crystal, symmetry, case, functional, result
Ta4Se3S5, Cm, -, SCAN+rVV10, heat of formation -1.03 eV per atom
Ni2P2Sc, No. 139, "neutral Ni-on-Sc antisite, relative to the pure elements, supercell of 25 atoms", SevenNet-l3i5 (machine-learned potential), E_form 3.14 eV